compound, symmetry, case, functional, remark, formation energy [eV]
LaPd6Zr, P4/mmm, "neutral point defect V_Pd (next to 4 La and 8 Pd), 32-atom host supercell, chemical potentials taken from the elemental phases", OFR2, doubtful: it includes the strain energy of another functional's geometry, 1.4
Ir3Rh2, I4/mmm, "neutral Ir vacancy (next to 4 Ir and 8 Rh), 25-atom cell, Rh-rich", optB88-vdW, doubtful: it includes the strain energy of another functional's geometry, 1.3
Br4KRb2Tl, P2/m, "neutral point defect V_Br (next to 2 K, 3 Rb and 1 Tl), 32-atom host supercell, chemical potentials taken from the elemental phases", r2SCAN+rVV10, -, 4.3
Br2ClIn, C2, "neutral point defect Cl_Br (site 1 of 2), 32-atom host supercell, chemical potentials taken from the elemental phases", PBEsol+D3(BJ), doubtful: it includes the strain energy of another functional's geometry, -0.1
Ca3Mg2Cu2P4, P-3m1, "neutral Cu vacancy, 33-atom cell, from the pure elements", PBEsol+D3, doubtful: it includes the strain energy of another functional's geometry, 0.7
Ti3PtSi4, Pm, "neutral Pt vacancy, 32-atom cell, from the pure elements", PET-MAD-S 1.6 (machine-learned potential), -, 1.7
MgPbSe6Sn4, P2/m, "neutral point defect O_i, 24-atom host supercell, chemical potentials taken from the elemental phases", PBEsol, -, -1.0
Hf5TiC6, P4/mmm, "neutral Hf vacancy (site 3 of 3), 48-atom cell, from the pure elements", PET-OMAD-S (machine-learned potential), -, 9.5
HfSe8TaZr2, P2/m, "neutral point defect V_Zr (site 2 of 2), 24-atom host supercell, chemical potentials taken from the elemental phases", PET-MAD-S 1.6 (machine-learned potential), doubtful: it includes the strain energy of another functional's geometry, 6.9
Ge2TaV2Zr, P4mm, "neutral point defect Zr_i, 24-atom host supercell, chemical potentials taken from the elemental phases", HSE06, doubtful: it includes the strain energy of another functional's geometry, 8.4
Ca2Cu7Al3, P2/m, "neutral Al-on-Cu antisite (site 1 of 5), 24-atom cell, from the pure elements", PBEsol, -, -0.4
As4Pd3Sr2Ti, P-4m2, "neutral point defect Pd_Ti, 40-atom host supercell, chemical potentials taken from the elemental phases", LDA, doubtful: it includes the strain energy of another functional's geometry, 0.7
Al2BiFeO6, R3, "neutral point defect V_Al (site 2 of 2), 40-atom host supercell, chemical potentials taken from the elemental phases", r2SCAN+rVV10, not the ground state, 9.3
HgS3TeZn3, Cm, "neutral point defect V_Hg, 32-atom host supercell, chemical potentials taken from the elemental phases", r2SCAN+D3(BJ), doubtful, 0.4
CaNi4Al8, C2/m, "neutral Ni vacancy, 26-atom cell, from the pure elements", r²SCAN, -, 2.3
Ga3In3STe5, -, "neutral point defect V_Ga (next to 1 In and 3 Te) in a sheet, 60-atom host supercell, chemical potentials taken from the elemental phases", PBEsol, -, 2.2
CaGd2O4, Fd-3m, "neutral point defect V_O, 28-atom host supercell, chemical potentials taken from the elemental phases", r²SCAN, -, 6.9
Pt4Se10Ti, P-3m1, "neutral point defect Se_Pt (site 2 of 2), 45-atom host supercell, chemical potentials taken from the elemental phases", r2SCAN+D3(BJ), -, 2.0
CrNi6Sb, P4/mmm, "neutral point defect H_i, 32-atom host supercell, chemical potentials taken from the elemental phases", PBEsol, -, -0.2
ordered GaAs0.375Sb0.625, Amm2, "neutral point defect V_Ga (site 2 of 6), 32-atom host supercell, chemical potentials taken from the elemental phases", r²SCAN, -, 2.7
ordered Sr0.25Ca0.75Zn2, P3m1, "neutral point defect H_i, 36-atom host supercell, chemical potentials taken from the elemental phases", SG4, doubtful: it includes the strain energy of another functional's geometry, 0.0
ordered Sn0.1875Ge0.8125, Cm, "neutral point defect V_Sn (site 2 of 3), Sn-rich limit, 32-atom supercell", r2SCAN+SOC, doubtful: it includes the strain energy of another functional's geometry, 1.8
platinum(IV) sulfide (PtS2), Fd-3m, "neutral point defect V_Pt, S-rich limit, 24-atom supercell", WC, doubtful: it includes the strain energy of another functional's geometry, 2.7
ordered Hf0.5Ti0.5N, P6_3/mmc, "neutral point defect V_Hf, 32-atom host supercell, chemical potentials taken from the elemental phases", HSE06, doubtful: it includes the strain energy of another functional's geometry, 4.2
LaBSiO5, P31, "neutral He interstitial, 24-atom cell, from the pure elements", AM05, doubtful: it includes the strain energy of another functional's geometry, 1.0
Ba3Fe3O14Si2Ta, P321, "neutral point defect Ta_Si, 46-atom host supercell, chemical potentials taken from the elemental phases", PBEsol, not the ground state, 0.6
Co7V, P-6m2, "neutral point defect Vac_Co (site 1 of 3), V-rich limit, 24-atom supercell", SOGGA, doubtful: it includes the strain energy of another functional's geometry, 2.7
BiSb3Sn2Te8, Cm, "neutral point defect V_Te (site 5 of 8), 42-atom host supercell, chemical potentials taken from the elemental phases", HSE06, doubtful: it includes the strain energy of another functional's geometry, 1.6
In2GaP3, Pmn21, "neutral P interstitial, 24-atom cell, from the pure elements", PBEsol, -, 2.8
RuCoAl, F-43m, "neutral Al-on-Ru antisite, 24-atom cell, from the pure elements", r²SCAN, doubtful: it includes the strain energy of another functional's geometry, 0.8
InLa4Te3, I4/mmm, "neutral point defect V_Te (site 1 of 2), 32-atom host supercell, chemical potentials taken from the elemental phases", r²SCAN, -, 4.7
Ca3STe2, P-3m1, "neutral Li interstitial, 24-atom cell, from the pure elements", HSE06, doubtful: it includes the strain energy of another functional's geometry, 1.0